Computed values

monoclinic ZrO2 (P21/c), clamped to the polar phase's (111) plane at +1% biaxial strain, in its own lowest orientation
functional: HSE06 on r²SCAN+rVV10 geometries
remark: not checked against measurements
computed VBM–CBM gap: 5.55 eV

Pca2₁ Hf0.5Zr0.5O2 with 6.25% Y on cation sites, compensated by vacancies on 1.56% of O sites, (111) film at +1% biaxial strain, one quasi-random Hf15Zr15Y2O63 cell
functional: r²SCAN+rVV10
remark: not checked against measurements
computed VBM–CBM gap (counting any defect levels): 3.81 eV

Pca2₁ HfO2 with 6.25% Al on cation sites, compensated by vacancies on 1.56% of O sites, (111) film at -2% biaxial strain, one quasi-random Hf30Al2O63 cell, uniform polarization reversal with the polar and spacer layers swapping roles
functional: HSE06 on r²SCAN+rVV10 geometries
remark: the polar phase is strongly distorted; the band's highest image may be no saddle
computed VBM–CBM gap (at the transition state): 5.62 eV

gadolinium and tantalum co-doped HfO2, monoclinic P21/c polymorph, 12.5% and 12.5% of cation sites respectively, stress-free, one quasi-random Hf24Gd4Ta4O64 cell
functional: HSE06 on r²SCAN+rVV10 geometries
remark: not checked against measurements; 4f levels left out
computed VBM–CBM gap (counting any defect levels): 5.03 eV

Mg and Si co-doped wurtzite Al0.75Sc0.25N (4.17% and 4.17% of cation sites, respectively), stress-free, one quasi-random Al32Sc12Si2Mg2N48 cell
functional: r2SCAN meta-GGA
remark: the same calculation in HSE06 missed its lab check
computed VBM–CBM gap (counting any defect levels): 3.55 eV

wurtzite-type AlN with La substituting 25% of the cations in c-axis-oriented columns, stress-free, Al36La12N48 cell
functional: HSE06 on r²SCAN+rVV10 geometries
remark: this method missed its lab check
computed VBM–CBM gap (counting any defect levels): 3.16 eV

a parallel bilayer of SnS2 on GaSe in AbbA CaB stacking, sites lettered from the bottom, anions in capitals, strained to a common lattice
functional: DFT-LDA
remark: not checked against measurements
computed VBM–CBM gap: 0.48 eV

RP-phase Sr3Ti2O7, (001) film at +0.5% biaxial strain, space group I4/mmm
functional: HSE06 on r²SCAN+rVV10 geometries
remark: not checked against measurements
computed VBM–CBM gap: 3.44 eV

ZrO2 (Pca2₁) doped with Ce at 6.25% of the cation sublattice, clamped to the polar phase's (111) plane at -3% biaxial strain, in its own lowest orientation, one quasi-random Zr30Ce2O64 cell
functional: HSE06 on r²SCAN+rVV10 geometries
remark: not checked against measurements
computed VBM–CBM gap (counting any defect levels): 4.11 eV

layered hexagonal (held flat) AlN with Lu on 33.3% of the cation sites, clamped to the wurtzite phase's (0001) plane at +1% biaxial strain, one quasi-random Al32Lu16N48 cell
functional: HSE06 on r²SCAN+rVV10 geometries
remark: this method missed its lab check
computed VBM–CBM gap (counting any defect levels): 2.52 eV

wurtzite Al0.75Sc0.25N with substitutional Zn (4.17% of cations) and substitutional O (4.17% of anions), stress-free, one quasi-random Al34Sc12Zn2N46O2 cell, lowest unconstrained path found for polarization reversal in 48 formula units
functional: HSE06 on r²SCAN+rVV10 geometries
computed VBM–CBM gap (at the transition state): 3.93 eV

layered hexagonal GaN alloyed with Y (16.7% of the cation sublattice), flat layers imposed, clamped to the wurtzite phase's (0001) plane at -3% biaxial strain, one quasi-random Ga40Y8N48 cell
functional: r²SCAN+rVV10
remark: the same calculation in HSE06 missed its lab check
computed VBM–CBM gap (counting any defect levels): 1.58 eV